Computed values

With r2SCAN, we obtain for ReRuIr₂ [No. 63] a volume of 14 Å³/atom.
Calculations on InTaN [No. 164] with r2SCAN yield a formation energy of -0.3 eV/atom.
Calculations on GeMoO₅ [No. 129] with r²SCAN+rVV10 yield a formation energy of -1.9 eV/atom.
Calculations on Zr₂Co₃Al [No. 166] (spin-unpolarized) with r2SCAN yield a formation energy of -0.3 eV/atom.
Calculations on Y₃Ge [No. 62] with r2SCAN (remark: the magnetic order is undecided) yield a largest atomic moment of 0.16 μB, a magnetisation of 0.11 T, a size of the spin polarisation at Fermi level of 22 % and a lead of parallel spins over the best other order of 0.5 meV per magnetic atom.
Calculations on K₂LiSb₃O₉ [No. 147] with r2SCAN yield a formation energy of -1.8 eV/atom.
Calculations on Mg₂Sc₂Te₅ [No. 8] with r²SCAN+rVV10 yield a volume of 30 Å³/atom.
With r2SCAN, we obtain for TaNbSi₂N₆ [No. 8] a calculated band gap of 0.6 eV.
With r2SCAN, we obtain for ZnGaAsPo(112̄0) surface [No. 160] an ionization potential of 4.8 eV.
With PBEsol, we obtain for LuCo₂Tl [No. 51] (remark: the magnetic order is undecided) a largest atomic moment of 1.40 μB, a magnetisation of 0.39 T, a size of the spin polarisation at Fermi level of 59 % and a lead of parallel spins over the best other order of 1 meV per magnetic atom.
With r²SCAN+U, we obtain for Fe5O7 [Cm] a calculated least direct gap of 0.90 eV.
With r2SCAN, we obtain for Li8Zn2Ni6O15 [I4/mmm] a bulk modulus of 149 GPa.
Calculations on Cu₂Au₄O₃ [No. 115] with r2SCAN yield a formation energy of -0.3 eV/atom.
Calculations on Ni2Cr3Te6 [P-31m] with r²SCANh yield a calculated band gap of 0.0 eV.
With r2SCAN, we obtain for ScIn3O6 [P1] a formation energy of -2.3 eV/atom.
With HSE06, we obtain for PdPS [No. 60] a calculated least direct gap of 1.97 eV. Measurements on it find an optical gap of 1.38 eV (single crystal, 298 K, optical transmission).